Simulation summary

At the TASK level, F on N's site with added H near the interface of SiO2 on the polar faces of GaN (3.2 Å from the SiO$_{2}$/Ga-face GaN(0001) interface (interface 1), on the GaN side) (remark: one site in one model; shallow levels aren't counted; its depth differs with its charge) shows a stable charge with the Fermi level at the VBM of GaN of 3 e and a stable charge with the Fermi level at the CBM of GaN of 1 e.
According to r2SCAN, Ga_Si near the Si$_{3}$N$_{4}$/GaN heterointerface on the polar faces (5.6 Å from the Ga-face GaN (0001) interface (interface 1) into the amorphous Si$_{3}$N$_{4}$, bonded to 4 N) (remark: one site in one model; shallow levels aren't counted; includes a wider rearrangement of the stack; its depth differs with its charge) has a stable charge with the Fermi level at the VBM of GaN of 1 e and a stable charge with the Fermi level at the CBM of GaN of -1 e.